Al5P2AsSb2 (space group Cm), neutral P vacancy (site 1 of 2), 30-atom cell, from the pure elements / SCAN+rVV10 (remark: doubtful: it includes the strain energy of another functional's geometry) / defect formation enthalpy ΔH_f 4.03 eV
Al2MnWO8 (space group Cmmm), Ga substituting for Al, 1/4 substitution / DFT-HSE06 (remark: doubtful: it includes the strain energy of another functional's geometry) / substitution energy 3.09 eV
Pt9InSn2 (space group P4/mmm) / DFT-r2SCAN / density of electronic states g(E) within roughly 0.4 eV on either side of the Fermi level 0.443 states/eV per atom
MgCdZn2Te4 (space group Fmm2) / DFT-HSE06 / a 8.909 Å / b 8.912 Å / c-axis lattice parameter 12.76 Å / theoretical density 5.099 g cm⁻³ / avg. NN distance r_NN 2.711 Å / average distance from Cd to its 4 nearest neighbors 2.826 Å
CaGeO3 (calcium metagermanate) (space group R-3) / DFT-r2SCAN / a 5.159 Å / c-axis lattice parameter 15.18 Å
WCoNi2 (space group I4/mmm) / DFT-HSE06 (remark: doubtful: the cells may be in different spin or electronic states, so their differences needn't come from the stated change) / density of electronic states g(E) within roughly 0.2 eV on either side of the Fermi level 0.445 states/eV per atom
Cu7Si (space group Fm-3m), Ga substituting for Si, 1/4 substitution / DFT-r2SCAN / a 7.183 Å / mean dopant-site bond length (CN = 12) 2.569 Å / relative change in volume per atom 0.678 %
Ag3SbSe3 (space group R-3) / DFT-HSE06 / a 7.515 Å / c-axis lattice parameter 21.10 Å
(110)-oriented LaBi2Sb2 surface (space group Cmcm), 8.8-Å-thick slab / optPBE-vdW / density of electronic states g(E) within roughly 0.2 eV on either side of the Fermi level 0.638 states/eV per atom
La2Rh3ZnP4 (space group P-4m2), neutral missing P atom (site 2 of 3), 30-atom simulation cell / DFT-r2SCAN / average displacement of first-nearest-neighbor atoms away from the defect site -0.045 Å / max. displacement of host atoms 0.205 Å
Cs2SeF4Cl2 (space group I4/m), S substituting for Cl, 1/8 substitution / DFT-HSE06 / computed width of the largest electronic gap close to E_F 2.105 eV / computed occupied-unoccupied gap 1.622 eV / net μ_spin per cell 1 μ_B / maximum spin magnetic moment on a single atom 0.291 μ_B
(110)-oriented CrCo5Ga4 surface (space group P4/mmm), 4.0-Å-thick slab / DFT-PBEsol / surface formation energy 1.92 J m⁻²